Calculated properties

rock-salt InAs [Fm-3m] (+2% biaxial strain in the (001) plane) was studied in HSE06, where its DOS within ~0.2 eV of E_F equals 0.513 states/eV per atom, its average v_F equals 8.579 10⁵ m/s, its E(ε) − E(0) equals 9.492 meV/atom and its mean biaxial stress (tension positive) equals 3.117 GPa. Within PET-OMat-S (machine-learned potential), SrCoO₆Br [P312] is found to have a lowest zone-center optical phonon frequency (negative if imaginary) of 114.4 cm⁻¹. Within PET-OMAD-S (machine-learned potential), ScGa₂AlN₄ [P2/m] is found to have an atomic volume of 10 Å³/atom. Within r2SCAN+SOC, PtTe₅ [P2/m] (strained +1.12% in shear between [010] and [100]) is found to have a DOS within ~0.2 eV of E_F of 0.231 states/eV per atom, an E(ε) − E(0) of 0.384 meV/atom and a shearing stress of 0.362 GPa. Within MS1, YCdGa [P6₃mc] (4 GPa) is found to have an atomic volume of 21 Å³/atom. Within r2SCAN, Cu₃AgGe₂Se₂Te₄ [P1] is found to have an average nearest-neighbor distance around Cu (CN = 4) of 2.532 angstrom. Within r2SCAN, BaCoF6 [R-3m] is found to have a magnetization M of 0.6 μB/atom. SnGeP2 [I-42d] was studied in r2SCAN, where its atomic volume equals 23 Å³/atom. Pt₃Si [I4/mcm] was studied in r2SCAN, where its formation energy equals -0.5 eV per atom. In the lab, Pt3Si (phase not stated) shows a formation enthalpy of -211 kJ/mol (298 K). Within HSE03, BaPd [P6₃/mmc] (remark: without LO-TO splitting) is found to have a highest optical phonon frequency at Γ of 142 cm⁻¹. Na₂TiCrSe₄ [P2/m] was studied in r2SCAN, where its atomic volume equals 21 Å³/atom. rock-salt SrO [Fm-3m] was studied in HSE06, where its theoretical energy gap equals 4.8 eV. In the lab, SrO (Fm-3m) shows a band gap of 6.0 eV (NaCl type, approximate).